DFT results

| Formula | System | Functional | Remark | Result |
|---|---|---|---|---|
| a shorted capacitor of tetragonal (P4mm) PbTiO3 (001) between RuO2-ended SrRuO3(001) electrodes | 17 cation planes thick, ending in PbO, cubic perovskite SrRuO3 strained to fit the film, abrupt single-domain model, with Ca in place of all the outermost cations at its top interface, polarized toward the top interface, planes counted from the interface that the polarization points away from | r2SCAN+rVV10 | not checked against measurements | density of states at the Fermi level in cation plane 7 9.1e-07 per eV per cation; density of states at the Fermi level in cation plane 8 8.9e-07 per eV per cation; density of states at the Fermi level in cation plane 9 8.4e-08 per eV per cation; density of states at the Fermi level in cation plane 10 2.2e-06 per eV per cation; density of states at the Fermi level in cation plane 11 6.7e-07 per eV per cation; density of states at the Fermi level in cation plane 12 4.3e-05 per eV per cation |
| short-circuited stack of SrO-terminated SrRuO3(001) bottom electrode, tetragonal P4mm PbTiO3 (001) film and Al(001) top electrode | 17 cation planes thick, ending in TiO2, cubic perovskite SrRuO3 and fcc Al strained to fit the film, abrupt single-domain model, polarized away from the top interface, reached by spontaneous reversal from the opposite polarity, planes counted from the interface that the polarization points away from | r2SCAN+rVV10 | not checked against measurements; an electrode reconstructed | density of states at the Fermi level in cation plane 7 0.24 per eV per cation; density of states at the Fermi level in cation plane 8 0.0024 per eV per cation; density of states at the Fermi level in cation plane 9 0.22 per eV per cation; density of states at the Fermi level in cation plane 10 0.0027 per eV per cation; density of states at the Fermi level in cation plane 11 0.26 per eV per cation; density of states at the Fermi level in cation plane 12 0.0038 per eV per cation |
| a shorted capacitor of polar (Pca21) Hf0.5Zr0.5O2 (001) between O-ended RuO2(100) electrodes | 8 cation planes thick, ordered alloy, rutile RuO2 strained to fit the film, abrupt single-domain model, polarization counted from cubic fluorite, with 1 O removed for each outermost cation at its top interface, polarized away from the top interface, planes counted from the interface that the polarization points away from | r2SCAN+rVV10 | not checked against measurements; an electrode reconstructed | density of states at the Fermi level in cation plane 7 0.0022 per eV per cation; density of states at the Fermi level in cation plane 8 0.043 per eV per cation |
| a shorted capacitor of polar (Pca21) Hf0.5Zr0.5O2 (001) between Ti-ended TiN(111) electrodes | 8 cation planes thick, ordered alloy, rock-salt TiN strained to fit the film, abrupt single-domain model, polarization counted from cubic fluorite, with Nb in place of all the outermost cations and 1/2 O added for each outermost cation at its top interface, polarized toward the top interface, planes counted from the interface that the polarization points away from | r2SCAN+rVV10 | not checked against measurements | density of states at the Fermi level in cation plane 7 0.023 per eV per cation; density of states at the Fermi level in cation plane 8 0.33 per eV per cation |
| shorted parallel-plate capacitor made of (0001)-oriented WZ Al0.67Sc0.33N and (111)-oriented, titanium-terminated TiN electrodes | 8 cation planes thick, ordered alloy with zigzag chains of the rarer cation, rock-salt TiN strained to fit the film, abrupt single-domain model, polarized from bottom to top, with one N vacancy in the layer of cation plane 2 from the bottom, one per 55 Å², neutral cell, planes counted from the interface that the polarization points away from | r2SCAN+rVV10 | not checked against measurements; the electrode is strained by up to 5.6% | density of states at the Fermi level in cation plane 7 0.0057 per eV per cation; density of states at the Fermi level in cation plane 8 0.020 per eV per cation |
| a shorted capacitor of polar (Pca21) ZrO2 (001) between Mo(110) electrodes | 8 cation planes thick, bcc Mo strained to fit the film, abrupt single-domain model, polarization counted from cubic fluorite, with 1/2 O added for each outermost cation at its top interface, polarized away from the top interface, planes counted from the interface that the polarization points away from | r2SCAN+rVV10 | not checked against measurements | density of states at the Fermi level in cation plane 7 0.0088 per eV per cation; density of states at the Fermi level in cation plane 8 0.16 per eV per cation |
| a shorted capacitor of polar (Pca21) HfO2 (001) between W(110) electrodes | 8 cation planes thick, bcc W strained to fit the film, abrupt single-domain model, polarization counted from cubic fluorite, with 1 O removed for each outermost cation at its top interface, polarized away from the top interface, planes counted from the interface that the polarization points away from | r2SCAN+rVV10 | not checked against measurements | density of states at the Fermi level in cation plane 7 0.0084 per eV per cation; density of states at the Fermi level in cation plane 8 0.22 per eV per cation |
| Rh(111)/wz-Zn0.67Mg0.33O(0001)/Rh(111) heterostructure under short-circuit conditions | 8 cation planes thick, ordered alloy with zigzag chains of the rarer cation, fcc Rh strained to fit the film, abrupt single-domain model, planes counted from the interface that the polarization points away from | r2SCAN+rVV10 | not checked against measurements | density of states at the Fermi level in cation plane 7 0.0078 per eV per cation; density of states at the Fermi level in cation plane 8 0.049 per eV per cation |